Simulation summary

compound & space group & system & functional & net magnetic moment of the simulation cell (spin only) [Bohr magnetons] & maximum site-projected spin moment [Bohr magnetons] & largest single-atom μ$_{orb}$ (magnitude) [Bohr magnetons] \\
\hline
O1-nickel dioxide & P$\bar{3}$m1, no. 164 & ruthenium at the nickel position, substitution level 1/9 & PBEsol+SOC & 1.968 & 1.318 & 0.073 \\